DFT results

According to r2SCAN ΔSCF, a Re_{W} center in 2H-tungsten diselenide (2H polytype, at the measured lattice, charge +1, atom: W with 6 Se at 2.52 to 2.53 Å, 3.3 Å from the defect) (remark: such values missed their lab check, which had only other elements) has a core-level W 4f binding-energy shift (relative to the perfect crystal) of 0.46 eV, an initial-state part of the W 4f shift (relative to the perfect crystal) of 0.46 eV and a final-state (screening) part of the W 4f shift (relative to the perfect crystal) of 0.00 eV.